First-principles data

compound & symmetry & method & ΔH$_f$ [eV per atom] \\
\hline
CdSbS$_2$Cl & C2/m, monoclinic & GGA-PBEsol & -0.6 \\